{"formula": "BH3 adsorbed on bare Cu(111)", "case": "coverage 1.14 per nm², intact", "xc": "RPBE", "shortest adsorbate–surface B–Cu distance [Å]": 2.17}